First-principles data

compound  case  theory  remark  result
HCO adsorbed on Rh(111) with an O precoverage of 7.9 nm⁻²  slab cell with a surface area of 1.01 nm²  rev-vdW-DF2  the layer rearranges into a higher form than its reference, and a lower one may exist; the search may have missed a lower arrangement of the layer  d(C_ads–Rh_surf), shortest 1.94 Å; d(O_ads–Rh_surf), shortest 2.17 Å; d(C–H) in the adsorbate 1.11 Å; d(C–O) in the adsorbate 1.24 Å
amorphous MoO3 with 4.1 OH/nm² (model of the native oxide on Mo)  reaction O-H* + Ru(tmm)(CO)3 → O-Ru(CO)3(tmm·H)* (Ru(tmm)(CO)3 = tricarbonyl(trimethylenemethane)ruthenium) at a full inhibitor layer of (dimethylamino)trimethylsilane (bound by SiMe3(NMe2) + H* → SiC3H9* + C2H7N; 2.7 per nm²), less one molecule per cell,, in-plane cell area 1.46 nm²  HSE06-D3(BJ)//r2SCAN+rVV10  not checked against measurements; from a constrained structure, not a true saddle; one patch of a glass that a learned potential made  apparent activation energy relative to the separated reactants 0.05 eV; shift of the transition-state energy by the inhibitor, inhibited less uninhibited surface, each at its best site 0.06 eV
In-Ga-Zn oxide (amorphous, 1:1:4 metal atomic ratio)  In atom (with a share of the trapped electrons; neighbours O at 2.08, 2.12 and 2.15 Å; nearest metal In at 2.77 Å; 4.23 Å from the defect) at interstitial H (charge -1; as a hydroxyl; nearest metals Ga at 2.5 Å, Zn at 2.7 Å, In at 2.8 Å, Ga at 3.4 Å and Zn at 3.6 Å)  DFT (r2SCAN)  such values missed their lab check, which had only other elements; a learned potential made the glass; metals trap two of the electrons, and in HSE06 such forms are almost never as stable as charge +1; includes a lasting rearrangement of the glass  ¹¹⁵In quadrupolar coupling constant C_Q -270 MHz; electric field gradient asymmetry parameter 0.45
one added water molecule (whole or as two hydroxyls) in amorphous InGaZnO4 of low density (4.75 g/cm³)  at a site beside a void where it rests at charge 0 as two hydroxyls, with O bonded to Ga at 1.89 Å, Ga at 2.19 Å, and O bonded to Zn at 1.88 Å, In at 2.20 Å, Fermi level at the conduction band minimum, against water vapour  hybrid DFT (HSE06)  a learned potential made the glass; not checked against measurements, and a related check on crystals missed; without dispersion; one site in one model; includes a lasting rearrangement of the glass  formation energy of the defect in the 0 charge state -1.30 eV
Si-N hydrolysis in Si(OH)3-NHSiH3 (SiN cluster model, aqueous, ethylenediamine-assisted)  3 additional explicit water molecules, 1 M etchant, associative mechanism  r2SCAN-D4/SMD//B3LYP-D4  this method missed its lab check; ωB97M-V's Si-N barriers are far below those from measured etch rates  free energy of activation ΔG_act (25 °C, max. rise from reactants or any prior minimum) 59.0 kJ/mol; decadic logarithm of the Eyring–Polanyi rate per bond in s⁻¹ at 25 °C with etchant at 1 mol dm⁻³ 2.5
the gas-phase reaction Fe(dmbd)(CO)3 → Fe(dmbd)(CO)2 + CO  dmbd: 2,3-dimethylbutadiene  CCSD(T)//PBE0-D3(BJ)  a ground state's spin is unsure; a large T1 diagnostic  BDE at 298 K 210.3 kJ/mol
alpha-quartz SiO2  defect pair of a boron dopant on a silicon site and a germanium dopant on a silicon site (B_{Si}–Ge_{Si}), charge 0, spin 1/2, about C1 symmetry, nucleus: B with 3 O at 1.37 Å, part of the defect, 2.31 Å from the atom with the most spin  hybrid DFT (HSE06)  in a test radical the isotropic part was over 25% off the all-electron value  ¹¹B isotropic HFCC -0.45 MHz; dipolar hyperfine coupling T of ¹¹B (A∥ = a_iso + 2T) 1.49 MHz
gas-phase reaction WO → W + O  -  a collision-limit estimate on ωB97M(2)//PBE0-D3(BJ)  not checked against measurements; spin-orbit coupling is treated only roughly; a ground state's spin is unsure  maximum possible log10 k∞ at 200 °C, k∞ in s⁻¹ -64.0; maximum possible log10 k∞ at 300 °C, k∞ in s⁻¹ -50.0; maximum possible log10 k∞ at 400 °C, k∞ in s⁻¹ -40.2
O-deficient, Mn-doped monoclinic Hf0.5Zr0.5O2 (P21/c), 6.25% of cation sites holding Mn and 3.12% of O sites empty for charge neutrality  cell and ions relaxed to zero stress, single Hf15Zr15Mn2O62 SQS cell  r2SCAN+rVV10  -  mean qB(Mn) 1.51 e; mean qB(Hf) 2.72 e; mean qB(Zr) 2.68 e; mean qB(O) -1.35 e
Al–Me-amd bond scission in Al(Me-amd)(CH3)2* to Al(CH3)2* + Me-amd* on the Al/Co-terminated CoAl(110) slab  Me-amd: N,N'-dimethylacetamidinate  optB88-vdW//rev-vdW-DF2  the same calculation in rev-vdW-DF2 missed its lab check; a bond is so stretched that an adsorbate may be little more than its pieces; the barrier may be far too high, as the path may not begin at the reactant's lowest pose  Ea from the adsorbed reactant 0.34 eV
adsorbed Al(N(CH3)2) fragment on the mixed Al–Sc-terminated (111) facet of Al3Sc  -  r2SCAN+rVV10//rev-vdW-DF2  the same calculation in rev-vdW-DF2 missed its lab check  formation energy ΔEf with respect to solid aluminum and gaseous CH4, NH3 and H2 1.30 eV
monoclinic ZrO2  lithium dopant on a zirconium site (Li_{Zr}), spin magnetic moments of 1 and 0 μB in charge states -2 and -3, respectively  hybrid DFT (HSE06)  one charge is never the lowest (negative U); such barriers missed their lab check, and real ones can be far lower  classical barrier to electron trapping by the defect in charge state -2, from configuration-coordinate curves 1.12 eV
the gas-phase dissociation As(OEt)3⁺ → As(OEt)2⁺ + OEt  -  ωB97M-V//ωB97X-D3(BJ)  not checked against measurements; a structure keeps a stray imaginary mode  dissociation energy (T = 0 K) 1.26 eV
a free-standing (101) film of 6 cation layers cut from rutile (P42/mnm) TiO2  2×1 cell, with 2 HCl taken up on each face per 50 Å² cell  r2SCAN+rVV10  not checked against measurements; sensitive to the arrangement of H; the k-mesh can miss a band edge  EA (bulk band edge, mean of both faces) 5.82 eV
interstitial N at the RuAl(110)/Ti-terminated TiN(111) interface  area per solute 1.64 nm², supercell with 13:21 surface cells, rotation angle 11.3°, in-plane strains in TiN of 1.7% and -1.2%  RPBE  the same calculation in r2SCAN missed its lab check; an idealized interface, with no sites tried inside the TiN; the conductor would break within itself first  ΔW_sep per solute atom (Rice-Wang), solute on the RuAl fracture surface, negative for embrittlement 0.60 eV
interstitial H near the interface of SiO2 on the polar faces of 4H-SiC  1.1 Å into the amorphous SiO2 from interface 2, the C face, (000-1), of 4H-SiC against SiO2, bonded to 1 O at charge +1, bonded to 1 O at charge -1  hybrid DFT (HSE06)  one site in one model; this method missed its lab check  isotropic C-13 hyperfine parameter of the atom with the largest spin population, charge 0 106.2 MHz